At the r2SCAN0 level, double perovskite Ca2AlTaO6 shows a calculated band gap of 7.1 eV.
At the hybrid DFT (HSE06) level, β-ruthenium tetraphosphide (geometry optimized with r2SCAN) shows a calculated band gap of 1.9 eV. Experimentally, it has a band gap of 0.64 eV (h, triclinic, powder, 400 to 550 K, thermal gap, twice the resistivity activation energy, resistivity vs temperature).
At the PBE0 level, orthorhombic YFO [Pnma, No. 62] (structure optimized with r2SCAN+U) shows a calculated least direct gap of 4.42 eV. In experiments on it, the band gap is 2.6 eV.
According to r2SCAN+rVV10, thallium arsenic selenide [R3m, No. 160] has a lattice constant a of 9.901 Å and a lattice constant c of 7.114 Å. As measured, it has a = 9.8, c = 7.08 Å.